Computed values

Q: What does hybrid DFT (HSE06) give for Mg-site Sn (Sn_Mg) in rutile MgF2?
A: The most positive thermodynamically stable charge state is 2 e and the minimum stable charge state is -1 e.

Q: What does RPBE//rev-vdW-DF2 give for SiF* + H* → HF* + Si* on NiSi (111), mixed Ni–Si terminated surface (remark: not checked against measurements)?
A: The reaction energy with each species adsorbed separately is 1.65 eV.